third TS of the aqueous GaCl$_{2}$(H$_{2}$O)-PH$_{2}$ + HBr reaction (Ga-P bond-breaking pathway, cluster model of GaP), 3 further explicit waters, etchant at 1 mol/L, its parts already together, a path on which the metal first binds the new group; at this point: Ga-P breaks
functional: ωB97M-V/SMD//B3LYP-D4
Ga-P Wiberg bond order (bond to the leaving group): 0.25
intrinsic atomic orbital charge on the central Ga: 0.76 e
intrinsic atomic orbital charge on the leaving P: 0.14 e

freestanding (100)-oriented nonpolar Pbcn Hf$_{0.5}$Zr$_{0.5}$O$_{2}$ thin film with a thickness of 2 cation layers, bare slab with cations ordered in alternating Hf and Zr planes, Miller indices for a 4.9 × 5.7 × 5.2 Å cell
functional: HSE06 on r2SCAN+rVV10 geometries
remark: not checked against measurements; the film left that phase as it relaxed, and what it became depends on the search; the k-mesh can miss a band edge
ionisation energy (mean of both faces): 7.34 eV
electron affinity (mean of both faces): 1.69 eV
calculated band gap (counting any surface states): 5.65 eV